Task: estimate the r²SCAN result for a B atom occupying a C lattice site (next to 2 Hf, 3 Ta and 1 V) in HfTa<sub>4</sub>VC<sub>4</sub> [P2/m] (1 in 16).
Answer: substitution energy E<sub>sub</sub> 0.7 eV

Task: estimate the r²SCAN result for ordered AmAs<sub>0.5</sub>P<sub>0.5</sub> [P4/mmm].
Answer: total magnetic moment per atom 3.0 Bohr magnetons per atom

Task: estimate the GGA-PBEsol result for a Mn atom occupying a Ru lattice site in MgLa<sub>4</sub>Ru [F-43m] (1 in 4) (remark: doubtful).
Answer: substitution energy E<sub>sub</sub> 1.5 eV

Q: What does PET-OMat-S (machine-learned potential) give for TiMoC [R3m]?
A: The volume is 13 Å³ per atom.